DFT results

Calculations on orthorhombic tridymite (SiO2) (space group C2221) with PBE+D3 yield an effective mass of electrons of 0.56 m₀. When SiO2 (amorphous) is measured, the electron mass is 0.5 m_e (film, tunnelling effective mass, thermally grown thin oxide, Fowler-Nordheim tunnelling).
With PBE+D3(BJ), we obtain for ordered In0.75Ga0.25Se (space group P3m1) (biaxially strained by -1% in the (0001) plane) an effective mass of electrons of 0.09 m₀.
Calculations on the barium strontium titanium oxide Ba2SrTi3O9 (space group P4mm) (biaxially strained by +1.5% in the (100) plane) with PBE yield an effective mass of electrons of 0.66 m₀.
With WC, we obtain for the strontium bismuth niobium oxide Sr2BiNbO6 (space group Amm2) an effective mass of electrons of 2.78 m₀.
With PBEsol, we obtain for Zn3STe2 (space group C222) (-1.2% biaxial strain in the (001) plane) an effective mass of electrons of 0.11 m₀.
Calculations on the barium calcium tin oxide BaCaSn2O6 (space group P4/mmm) with LDA yield an effective mass of electrons of 0.22 m₀.
With AM05, we obtain for Sc2InGaS6 (space group P-3m1) an effective mass of electrons of 0.14 m₀.
With optB88-vdW, we obtain for the strontium hafnium zirconium oxide Sr3Hf2ZrO9 (space group P4/mmm) (biaxially strained by +3% in the (001) plane) an effective mass of electrons of 0.54 m₀.
Calculations on the barium calcium titanium oxide BaCaTi2O6 (space group Amm2) (biaxially strained by +2% in the (001) plane) with PBE yield an effective mass of electrons of 0.88 m₀.
With r2SCAN, we obtain for InGa4N5 (space group I-4m2) an effective mass of electrons of 0.14 m₀.
Calculations on the beryllium mercury oxide Be3HgO4 (space group I-42m) with r²SCAN+rVV10 yield an effective mass of electrons of 0.32 m₀.
With r2SCAN, we obtain for the cadmium vanadium oxide CdVO3 (space group Cmcm) an effective mass of electrons of 0.88 m₀.